Computed values

crystal	space group	case	method	result
Cs<sub>2</sub>Te<sub>3</sub>	Cmc2<sub>1</sub>, #36	+2.25% [100]/[010] shear strain	PBEsol	theoretical minimum vertical band gap 0.519 eV
PdNi3Si4	Pm	-	PET-OMat-S (machine-learned potential)	average volume per atom 12.9 Å³/atom
CdK<sub>2</sub>O<sub>6</sub>Se<sub>2</sub>	R-3m, #166	-	r²SCAN	electron band mass 0.68 m_e
GaInO<sub>6</sub>Y<sub>2</sub>	P-6m2, #187	in the Sc<sub>2</sub>InGaO<sub>6</sub> lattice	HSEsol	theoretical bandgap 4.28 eV